Simulation summary

amorphous HfO2 surface with OH at an areal density of 6.7 nm⁻², surface O atom (bonded to Hf, and to Mo of the adsorbate; level with the adsorbate-free surface's top heavy atom) beside the adsorbed product of the step O-H* + MoO2Cl2 → O-MoO2Cl* + HCl, adsorption density 0.84 nm⁻² by r²SCAN+rVV10 (remark: one small patch, and a learned potential made the glass; the product may have lower forms) → internuclear distance of the oxygen-hafnium bond 2.14 Å, bond length between surface O and adsorbate Mo 1.79 Å